DD-PBE0 on HSE06 geometries gives the In–Te complex (InSi–TeSi) in Si (charge 0, spin 1/2, about C3v symmetry, nucleus: Te with 3 Si at 2.60 to 2.61 Å and 1 In at 2.85 Å, part of the defect, 2.6 Å from the atom with the most spin) (remark: the cell is far too small for this state; the isotropic part lacks core polarization) an isotropic ¹²⁵Te hyperfine coupling a of -2145 MHz and an anisotropic ¹²⁵Te hyperfine constant b (A∥ = a + 2b) of -25.0 MHz.